Calculated properties

- calcium lanthanum titanium oxide (CaLa₂TiO₆) [C2/m]: PBEsol bulk modulus 141 GPa
- sodium scandium osmium hydride (NaScOsH₆) [F4̄3m]: PET-MAD-S 1.6 (machine-learned potential) bulk modulus 80 GPa
- platinum molybdenum telluride (PtMoTe₄) [P6̄m2]: rVV10 bulk modulus 37 GPa
- NaAlSe2 [R3m]: PBEsol bulk modulus 50 GPa
- ZrMoCN [P6̄]: PBEsol bulk modulus 253 GPa
- potassium lithium telluride (KLiTe) [P6̄m2]: WC bulk modulus 19 GPa
- TaNb3Au [Cmmm]: PET-OMat-S (machine-learned potential) bulk modulus 168 GPa
- lithium yttrium nickel silicide (LiYNiSi) [F4̄3m]: AM05 bulk modulus 109 GPa
- AlB₄N₅ [I4̄m2]: PET-MAD-S 1.6 (machine-learned potential) bulk modulus 317 GPa
- ordered Ba₀.₂₅Sr₀.₇₅Sn₀.₂₅Ge₀.₇₅ [Pmm2]: PET-MAD-S 1.6 (machine-learned potential) bulk modulus 37 GPa
- MgScAuCu [F-43m]: MACE-MPA-0 (machine-learned potential) bulk modulus 73 GPa
- YScSeS [Cm]: PBEsol bulk modulus 95 GPa
- mercury zinc selenide (Hg₃Zn₄Se₇) [R3]: PET-OMat-S (machine-learned potential) bulk modulus 49 GPa
- ordered Sn₀.₁Ge₀.₃Si₀.₆ [Imm2]: PET-MAD-S 1.6 (machine-learned potential) bulk modulus 76 GPa
- scandium platinum arsenide (ScPtAs) [F4̄3m]: WC bulk modulus 129 GPa
- CaCu₂SiO₄ [I4̄2m]: HSEsol bulk modulus 109 GPa
- ordered MgGeAs₀.₅P₁.₅ [C2]: PBEsol bulk modulus 65 GPa
- BaAgSi₂P₃ [P2₁/m]: MACE-MPA-0 (machine-learned potential) bulk modulus 35 GPa
- scandium silver sulfide (ScAgS₂) [P4̄2₁m]: LDA bulk modulus 88 GPa
- ordered Hf₀.₅Ti₀.₅N [Pmma]: PBEsol bulk modulus 280 GPa
- silver indium telluride (AgInTe₂) [P4̄m2]: r2SCAN bulk modulus 42 GPa [observed: AgInTe2 (chalcopyrite, I-42d): bulk modulus 29.6 GPa]
- ZrWMo₂ intermetallic [Fm3̄m]: PBEsol bulk modulus 232 GPa
- CuIn2 [Fm-3m]: r2SCAN bulk modulus 70 GPa
- CoPt2Ni [P2/m]: PBEsol bulk modulus 254 GPa
- ordered TiPdAuIn₀.₅Al₀.₅ [P4̄m2]: PET-OMat-S (machine-learned potential) bulk modulus 133 GPa
- Sc₂NO [R3̄m]: MACE-MPA-0 (machine-learned potential) bulk modulus 169 GPa
- MoRh6Ga [P4/mmm]: PET-OMAD-S (machine-learned potential) bulk modulus 251 GPa
- AlGa₂As₂Sb [P3m1]: PBEsol bulk modulus 61 GPa
- In2GaAl3P6 [P3m1]: PET-OMat-S (machine-learned potential) bulk modulus 72 GPa
- Sc₆AsP₂Se₃ [C2/m]: PET-MAD-S 1.6 (machine-learned potential) bulk modulus 87 GPa
- CaCuAl intermetallic [P6̄2m]: PBEsol bulk modulus 62 GPa
- Ba2SrAg [P4/mmm]: PET-MAD-S 1.6 (machine-learned potential) bulk modulus 14 GPa